{"compound": "YAsS", "space_group": "Pnma, orthorhombic", "method": "rev-vdW-DF2", "average volume per atom [A^3/atom]": 21}
{"compound": "Gd₃In₃Si", "space_group": "Imm2, orthorhombic", "method": "mBEEF", "spin polarization P close to the Fermi level [%]": 5.77, "largest single-site spin moment (m_max) [μB]": 7.119}
{"compound": "Sr₃LiPd₃", "space_group": "Cmcm, orthorhombic", "system": "shear strain of +3.6% between the [010] and [100] directions", "method": "SevenNet-l3i5 (machine-learned potential)", "energy relative to the unstrained structure [meV per atom]": 1.811, "shear component of the stress tensor [GPa]": 0.619}
{"compound": "ordered Ga₀.₇₅Al₀.₂₅Se₀.₆₂₅S₀.₃₇₅", "space_group": "P3m1, trigonal", "system": "under biaxial strain of -1.5% in the (0001) plane", "method": "DFT-LDA", "theoretical smallest valence-to-conduction band gap at the same k-point [eV]": 1.629}